Computed values

amorphous mixed oxide of indium, gallium and zinc in the atomic proportions 1:3:6, Zn atom (bonded to 4 O at 1.91 to 2.12 Å), sample 1, generated by quenching, no defect introduced
functional: LAK on r²SCAN geometries
remark: such values missed their lab check; a learned potential made the glass
nuclear quadrupole coupling constant C_Q of ⁶⁷Zn: 22.3 MHz

Ta((CH3)3CNH)(NH3) adsorbed on N-terminated ε-TaN(10-11)
functional: optB88-vdW//rev-vdW-DF2
remark: the same calculation in rev-vdW-DF2 missed its lab check
formation energy ΔEf with respect to solid tantalum and gaseous CH4, NH3 and H2: 0.24 eV